First-principles data

compound & space group & case & functional & remark & result & expt. \\
\hline
orthorhombic ZnSiN₂(100) & Pna2₁, No. 33 & 5.2 Å film & AM05 & doubtful: it includes the strain energy of another functional's geometry & surface energy 2.0 J/m2 & - \\
fcc Ru & - & neutral Ruᵢ, 36-atom cell, from the pure elements & DFT-PBEsol & - & formation energy 6.4 eV & - \\
InAlO3 & R3c & - & PBE+D3 & - & formation energy -2.3 eV/atom & - \\
ZrGa2-type TiAl₂(100) & - & 3.9 Å film & RPBE & - & work function 4.1 eV & - \\
MoTe₄Br & P1̄, No. 2 & nanosheet, 2 layers & r²SCAN+D3(BJ) & - & mean distance to the nearest neighbour 2.756 Å; height between the outermost atoms 11.19 Å; mean spacing of the layers 6.656 Å & - \\
Si₆C₅Ge & R3, No. 146 & neutral V_{Si} (site 1 of 4), 24-atom cell & DFT-PBE & doubtful: the moment doesn't fit the electron count, so bands are partly filled on this k-mesh & calculated widest gap near the Fermi level 0.352 eV; calculated gap between filled and empty levels 0.000 eV & - \\
PbGe & P3m1, No. 156 & Sb_{Pb} (site 1 of 3), 1 in 12 & optB88-vdW & - & density of states within about 0.4 eV of the Fermi level 0.433 states/eV per atom & - \\
TaW & - & (100) thin film, about 10 Å thick, with Mo for the outermost Ta & DFT-r2SCAN & - & work function 3.9 eV & - \\
Ge & P63/mmc & (0001) surface, 7.4 Å film & LDA (VWN) & doubtful: it includes the strain energy of another functional's geometry & surface energy 0.5 J/m2 & Ge (Fd-3m): surface energy = 1.06 J/m² ({111} implied) \\
Cs₂MgCdBr₆ & P3̄m1, No. 164 & - & DFT-PBEsol & - & mean electron effective mass 0.41 m_e & - \\
Ti₃HfCN₃ & P4/mmm, No. 123 & S_{N} (next to 6 Ti), 1 in 12 & DFT-PBE & - & density of states within about 0.4 eV of the Fermi level 0.380 states/eV per atom & - \\
Ag₁₂Sn₃Sb & Pmm2, No. 25 & neutral V_{Ag} (site 5 of 8), 32-atom cell, from the pure elements & DFT-r2SCAN & - & formation energy 0.3 eV & - \\